Calculated properties

We ran PET-OMat-S (machine-learned potential) on rhombohedral AgNiSeTe (R3m) (at p = 12 GPa) and found that its average volume per atom is 17.8 Å³/atom.